Calculated properties

Calculations on the (31-1) surface of Ti2VO4 (C2/m) (on: anion, u: Ti 0) with r²SCAN+U with 0 eV on Ti yield a H adsorption energy at an anion site of 0.96 eV.
With r²SCAN, we obtain for FeHf5Sb2 (I4/mcm, No. 140) an elastic shear modulus of 58 GPa and an E of 149 GPa.
With r²SCAN, we obtain for C3Nb2Ti (P-3m1, No. 164) a bulk modulus B_0 of 295 GPa.
With r²SCAN, we obtain for Nb3Ni12Ti (Pmm2, No. 25) an elastic shear modulus of 82 GPa and an E of 220 GPa.
With r²SCAN, we obtain for AgCu4Th (F-43m, No. 216) a magnetic moment per atom of 0.00 μB/atom.
With r²SCAN, we obtain for an isolated Hf solute atom in Ru3W (P63/mmc, No. 194) a solution energy of Hf of -0.30 eV, a ΔH_sol(Hf) at saturation of 1.37 eV and a Hf-induced volume change per dopant atom of 4.3 Å^3.
Calculations on TaReO6 (P21/m) with TASK yield a theoretical E_g,dir^TASK − E_g,fund^TASK of 0.05 eV.
Calculations on Ge2O5Ra (Cmce, No. 64) with HSE06 yield a mean atomic volume of 12.8 Å3/atom.
With r²SCAN+rVV10, we obtain for Hf2N3Y (P-3m1, No. 164) a ρ_calc of 10.94 g cm⁻³, a ΔE vs. competing phases of 16 meV atom⁻¹, a cohesive energy per atom of 7.38 eV/atom and a total density of states (TDOS) at E_F of 0.24 per eV per atom.
With r²SCAN, we obtain for the AlW3 (210) surface (Pm-3n, No. 223) a work function φ of 4.60 eV.
With HSE06 with spin-orbit coupling where it matters, at 300 K, we obtain for Be2GeN4Si (Pmn21, No. 31) a density of states effective mass for electrons m_de with the HSE06 hybrid functional of 0.41 m0.
Calculations on Zn2Al2S5 (C2) with r²SCAN yield a mean atomic volume of 20.6 Å3/atom.